{"formula": "CH₃C(CH₂)N_ads on molybdenum (321)", "xc": "rev-vdW-DF2", "remark": "this method missed its lab check", "formation energy (against CH4(g), NH3(g) and H2(g)) [eV]": 0.79}
{"formula": "amorphous Si₃N₄ with 4.3×10¹⁴ cm⁻² NH₂ and 4.3×10¹⁴ cm⁻² NH", "case": "reaction N-H* + RuCp2 → N-Ru(C5H5)* + CpH (RuCp2 = bis(cyclopentadienyl)ruthenium), 10 Pa gas pressure, 1.16 nm² cell", "xc": "transition-state theory on HSE06-D3(BJ)//r2SCAN+rVV10", "remark": "r2SCAN+rVV10 missed its lab check on sticking probabilities; its edge-sharing tetrahedra may be unusually reactive; one patch of a glass that a learned potential made; the slab has a lower form", "Arrhenius activation energy of the reaction from the adsorbed state (250 °C) [eV]": 2.61, "log10 of the rate constant of the reaction from the adsorbed state in s⁻¹ (250 °C)": -13.2, "log10 of the reverse rate constant in s⁻¹ (250 °C)": 7.3, "log10 of the reaction probability per collision (250 °C)": -22.2}
{"formula": "pair of neutral He and F atoms in vacuum", "case": "lowest electronic state found, head-on collision, vs. center-of-mass energy", "xc": "scalar-relativistic LDA", "remark": "not checked against measurements", "distance of closest approach (at 1 eV) [Å]": 1.244, "distance of closest approach (at 3 eV) [Å]": 1.053, "distance of closest approach (at 10 eV) [Å]": 0.795, "distance of closest approach (at 30 eV) [Å]": 0.556, "distance of closest approach (at 100 eV) [Å]": 0.3801, "distance of closest approach (at 300 eV) [Å]": 0.2481}
{"formula": "bare, unpassivated (110) NiAl", "case": "surface Ni atom (bonded to 6 Al and 4 Ni, and to O of the adsorbate; 0.2 Å below the adsorbate-free surface's top heavy atom) beside reacted O3 (split into 3 × O (on Al and Ni)), adsorbate coverage of 1.08 per nm²", "xc": "RPBE ΔSCF on r2SCAN+rVV10 geometries", "remark": "its lab check passed, but had no case like this; other products may be lower", "core-level Ni 2p3/2 binding energy (from the Fermi level, calibrated to one measured line) [eV]": 852.53, "core-level Ni 2p3/2 binding-energy shift (relative to the substrate's own line) [eV]": -0.35}